First-principles data

Task: estimate the WC result for Mg4ZnO5 [Immm].
Answer: heat of formation -2.6 eV atom⁻¹

Q: What does r2SCAN meta-GGA give for Pd3InCu2 [P-3m1]?
A: The heat of formation is -0.1 eV atom⁻¹.

Task: estimate the MACE-MPA-0 (machine-learned potential) result for Mg2TiSn [P4/mmm, no. 123].
Answer: heat of formation -0.2 eV atom⁻¹

Task: estimate the r2SCAN meta-GGA result for CdGa4Bi4Se [R3m, no. 160].
Answer: heat of formation -0.2 eV atom⁻¹

Task: estimate the HSE06 hybrid DFT result for Zr2WV3 [R-3m, no. 166].
Answer: heat of formation 0.0 eV atom⁻¹

Task: estimate the r2SCAN meta-GGA result for ordered Zr0.5Ti1.5ZnN [Pm, no. 6].
Answer: heat of formation -1.1 eV atom⁻¹

Task: estimate the r2SCAN meta-GGA result for Ni4Ag [R-3m, no. 166].
Answer: heat of formation 0.2 eV atom⁻¹

Task: estimate the PBEsol+D3(BJ) result for KCdP [P-6m2].
Answer: heat of formation -0.3 eV atom⁻¹

Q: What does r2SCAN+D3(BJ)-ATM give for WZr4TiN6 [P4mm]?
A: The heat of formation is -1.6 eV atom⁻¹.

Task: estimate the SOGGA result for Al2In2NP3 [Cm, no. 8].
Answer: heat of formation -0.3 eV atom⁻¹

Task: estimate the PET-MAD-S 1.6 (machine-learned potential) result for Cs3NaS [Pm-3m, no. 221].
Answer: heat of formation -0.7 eV atom⁻¹

Task: estimate the rev-vdW-DF2 result for YAlI4 [C2/m, no. 12] (remark: doubtful: it includes the strain energy of another functional's geometry).
Answer: heat of formation -1.2 eV atom⁻¹